Calculations on tricarbonyl(trimethylenemethane)ruthenium adsorbed on a full inhibitor layer of HCOOH (bound by HCOOH + NH2* → CHO2* + NH3; 4.3 per nm²) on a-Si3N4 surface bearing 4.3 NH2 groups and 4.3 NH groups per nm² (1.16 nm² cell) with rev-vdW-DF2//r²SCAN+rVV10 (remark: not checked against measurements; one patch of a glass that a learned potential made; the slab has a lower form) yield an E_ads of the molecule (negative = bound) of -0.54 eV. With r²SCAN+rVV10, we obtain for the reaction Cl(g) → Cl(surface) on initially bare cubic TaN(100), after adsorbing 7.8 Cl per nm² (0.77 nm² cell) (remark: not checked against measurements; r2SCAN+rVV10's magnetism here may be an artefact; the starting surface has a lower form) an average ΔE of reaction over the coverage range from zero to the present coverage of -4.12 eV. Calculations on the reaction [C4H9S]* + Hf(OtBu)4 → OtBu* + [C4H9S]Hf(OtBu)3 (Hf(OtBu)4 = tetrakis(tert-butoxo)hafnium) at a full inhibitor layer of butanethiol (bound by BuSH + OH* → C4H9S* + H2O; 3.3 per nm²) on amorphous HfO2 with 6.7×10¹⁴ OH/cm² (1.19 nm² cell) with optB88-vdW//r²SCAN+rVV10 (remark: not checked against measurements; one patch of a glass that a learned potential made) yield an energy change of reaction from isolated reactants to adsorbed products of -0.94 eV. Calculations on HfMoP (P-62m) (r2SCAN structure) with LAK yield an average Fermi velocity of 3.90 ×10⁵ m/s. Calculations on a surface Ni atom (bonded to 5 Si, and to Mg of the adsorbate; 0.1 Å below the adsorbate-free surface's top heavy atom) beside intact adsorbed MgCp2 on bare NiSi(010), in the setting Pnma, whose b is the shortest axis (coverage 0.89 per nm²) with r²SCAN ΔSCF on r²SCAN+rVV10 geometries (remark: its lab check passed, but had no case like this; the thin slab distorts; the surface is metastable, as it has a lower form; partly dissociated, with a bond stretched by over 18%; at best metastable, as a reacted form is lower) yield a ΔBE(Ni 2p3/2) vs. the substrate peak of -0.57 eV, a Ni 2p3/2 core-level shift excluding final-state screening, relative to the same line of the substrate of -0.59 eV and a core-hole screening contribution to the Ni 2p3/2 BE shift relative to the substrate signal of 0.02 eV. With r²SCAN+rVV10, we obtain for a C atom (in C6H19N3OTa; bonded to 3 H and N; one of 6 alike) of the adsorbed product of the step O-Ta(NMe2)4* + H2O → O-Ta(NMe2)3(OH)* + HNMe2 (earlier: Ta(NMe2)5 binds at O-H and loses NMe2 as HNMe2) on α-cristobalite SiO2(101) with 4.9 single silanols per nm² (coverage 0.61 per nm²) (remark: the product may have lower forms) a minimum C–H bond length of 1.09 Å, a largest bonded C–H distance of 1.10 Å, a bond distance R(C–N) of 1.45 Å and a perpendicular height above the outermost heavy atom of the adsorbate-free substrate of 3.5 Å. With HSE06, we obtain for interstitial selenium within the layer of free-standing single-layer 2H-MoSe2 (remark: the same atoms are lower as another defect; may be a broken-symmetry spin state; such sites, shapes and spins missed their lab check) a total magnetic moment (spin only) in charge state 0 of 0.0 μ_B and a total magnetic moment (spin only) in charge state -1 of 1 μ_B. Calculations on gaseous CrO2(NH2)2 (name: diamidodioxochromium) with B2GP-PLYP-D3(BJ)//ωB97X-D3(BJ) (remark: not checked against measurements; the double hybrid and the other functionals disagree; spin-contaminated) yield a vertical detachment energy of the anion of 1.40 eV. With scalar-relativistic r²SCAN, we obtain for a free pair of neutral chlorine and titanium atoms (lowest electronic state found) an energy of the HOMO with the atoms 1.1 Å apart of -3.58 eV, an energy of the HOMO with the atoms 1.2 Å apart of -3.75 eV, an energy of the HOMO with the atoms 1.3 Å apart of -3.53 eV, an energy of the HOMO with the atoms 1.4 Å apart of -3.56 eV, an energy of the HOMO with the atoms 1.5 Å apart of -3.65 eV and an energy of the HOMO with the atoms 1.6 Å apart of -3.70 eV. Calculations on the Pd_i defect in GaN with r²SCAN with HSE06 band edges (remark: a lower state may be missing) yield a no-phonon line energy for electron trapping by the defect in charge state +1 of 2.01 eV, a relaxation energy for electron capture in charge state +1 of 0.70 eV, a mean phonon energy Eph for capture of an electron by the +1 charge state of 57 meV, a Huang–Rhys factor S (lower bound, electron capture, q = +1) of 12.4, a classical CC-diagram barrier to nonradiative electron trapping by a defect of charge +1 of 0.61 eV and a FWHM at room temperature of the luminescence from electron capture by a centre of charge +1 of 0.53 eV. Calculations on an O atom (neighbours Ga at 1.87 Å (which has 4 O), Zn at 1.88 Å (4 O), Ga at 2.07 Å (5 O), Zn at 2.20 Å (4 O)) in low-density a-InGaZnO4 (ρ = 5.53 g/cm³) (defect-free, quenched sample 2, 1 eV broadening, energy scale calibrated to ZnO's measured peak) with LAK with a full core hole on r²SCAN geometries (remark: such values missed their lab check; a learned potential made the glass) yield an O K-edge absorption onset at a cross section of 0.25 Mb of 532.25 eV, an intensity-weighted mean energy of the O K-edge absorption (528–548 eV) of 538.67 eV, an E_peak (O K-edge XAS, peak 1 of 2) of 536.0 eV and an energy of the 2nd of 2 peaks in the O K-edge XANES of 541.3 eV. Calculations on the reaction Ge2H6(g) + H* → GeH3* + GeH4(g) (exchange with a surface group; the molecule's Ge atom gives one of its own H atoms to the leaving group, and takes the surface's) at a surface Si atom on Si(001)-2x1:H (2.36 nm² cell) with r²SCAN+rVV10 (remark: not checked against measurements; a lower path may exist) yield an Ea from the adsorbed state of 1.78 eV, an ETS relative to separated reactants of 1.44 eV, an Ea,rev (from adsorbed products) of 1.73 eV and a maximum uphill energy along the full pathway through desorption, from any state to any later one of 1.78 eV. Calculations on the band of the O-H stretch of hydrogen-bonded OH bonded to two Al (the 2nd highest in wavenumber of 3 such; 3 modes per cell) at the reacting site after the step O-H* + MoF6 → O-MoF5* + HF on α-Al2O3(0001) (hydroxylated, bridging OH: 15.3 nm⁻²) (1.4 nm² cell) with r²SCAN+rVV10 (remark: not checked against measurements; the product may have lower forms) yield an IR band intensity per simulation cell (electric field along the surface normal) of 70 km/mol. With optB88-vdW//rev-vdW-DF2, we obtain for decomposition of adsorbed Al(CH3)F to adsorbed AlF and adsorbed CH3 on Al/Ir-terminated IrAl(110) (remark: the same calculation in rev-vdW-DF2 missed its lab check) an intrinsic activation energy of the surface step, from the adsorbed reactant of 0.90 eV. With B2GP-PLYP-D3(BJ)//ωB97X-D3(BJ), we obtain for gaseous AsH2(OH) (name: hydroxyarsine) (remark: not checked against measurements; more diffuse functions might bind the anion more; the ion is at best metastable) an adiabatic electron affinity (EA_a) of -0.42 eV and a vertical detachment energy of the anion of 0.16 eV. Calculations on the gas-phase dissociation GaMe2(OSiH3)⁺ → GaMe(OSiH3)⁺ + CH3 with ωB97M-V//ωB97X-D3(BJ) (remark: not checked against measurements) yield a fragmentation energy at 0 K of 0.66 eV. Calculations on one Ne atom in amorphous phase of ZrO2 (at one cell's bottleneck, in a ring of 4 Zr and 4 O atoms, centred 1.56 Å from the nearest atom of the undisturbed glass, closest contact Ne to O 2.07 Å) with r²SCAN+rVV10 (remark: not checked against measurements; a learned potential made the glass) yield an activation energy of permeability (peak of the lowest-barrier path across the glass, gas-phase reference) of 2.54 eV, an activation energy for diffusion, from the most stable site to the top of the easiest path through the glass of 2.32 eV and a zero-point energy (ZPE) correction to the energy barrier for permeation of 0.05 eV. With HSE06, we obtain for an O vacancy (charge +1; the missing O was bonded to 3 Ga; nearest metals Ga at 1.7 Å, Ga at 1.8 Å, Ga at 2.3 Å, Ga at 2.7 Å and Ga at 3.4 Å) in amorphous indium-gallium oxide (1:5 In:Ga) (remark: not checked against measurements; a learned potential made the glass; the structure isn't a minimum in HSE06) an energy relative to the average of the states with one more and one fewer electron (positive means this form is never stable) of 1.45 eV. With optB88-vdW//rev-vdW-DF2, we obtain for RhH(CO)2* + H* → Rh(CO)2* + H2* on RhAl(110) (Al/Rh termination) (remark: this method puts whole depositions too far uphill) a surface reaction energy ΔE, each adsorbate in its own cell of 0.07 eV. Calculations on the P21/c monoclinic phase of ZrO2 with C dopants occupying 12.5% of cation sites (stress-free, one quasi-random Zr28C4O64 cell) with HSE06 on r²SCAN+rVV10 geometries (remark: not checked against measurements) yield a calculated energy band gap (counting any defect levels) of 4.21 eV. Calculations on the reaction aniline → NHPh* + H* (by N-H scission) on clean (111) surface of platinum (1.07 nm² cell, gas at 10 Pa) with transition-state theory on optB88-vdW//r²SCAN+rVV10 (remark: r2SCAN+rVV10 missed its lab check on sticking probabilities; assumes that the H is carried off; its electronic state is in doubt) yield a log10 of net reaction events per site per second at 150 °C, disregarding competing reactions of 1.2, a log10 of net reaction events per site per second at 250 °C, disregarding competing reactions of 3.3, a log10 of net reaction events per site per second at 350 °C, disregarding competing reactions of 4.2 and a log10 of net reaction events per site per second at 450 °C, disregarding competing reactions of 3.9. Calculations on an O atom (bonded to 1 In and 3 Zn; 3.02 Å from the defect) at an O vacancy (charge +2; the missing O was bonded to 1 In, 1 Ga and 2 Zn; nearest metals Zn at 2.1 Å, In at 2.5 Å, Ga at 2.6 Å, Zn at 2.7 Å and Zn at 3.5 Å) in amorphous 4:2:3 indium-gallium-zinc oxide with r2SCAN (remark: not checked against measurements; a learned potential made the glass; includes a lasting rearrangement of the glass; without the cell's charged background, about 0.2 eV higher per unit of positive charge; with the core hole its sign may differ) yield an initial-state ΔBE(O 1s) vs. the O mean in the defect-free film of -0.16 eV and an initial-state O 1s core-level shift (CLS) from the same atom's binding energy in the pristine structure of 0.24 eV. Calculations on the loss of H⁺ and H2O from [CeF(H2O)7]²⁺ to give [CeF(OH)(H2O)5]⁺ in aqueous solution with r²SCAN-D4/SMD//B3LYP-D4 with no outer waters and a literature proton hydration energy (remark: the same calculation in ωB97M-V/SMD missed its lab check; the method's mean absolute error on like measurements is 4.0 log units; Ce's f orbital was held fixed, which can move it by several kJ/mol) yield a pKa value at 25 °C of 11.9. Calculations on CH3CH(CH3)O* → CH3C(CH3)O* + H* on Mo(110) with harmonic transition-state theory on rev-vdW-DF2 (remark: this method missed its lab check on barriers) yield a log10(kf/s⁻¹) at 200 °C of 5.9, a log10(kf/s⁻¹) at 300 °C of 7.1, a log10(kf/s⁻¹) at 400 °C of 8.0 and a log10(k_rev/s⁻¹) at 300 °C, per site at unit coverages of 6.1.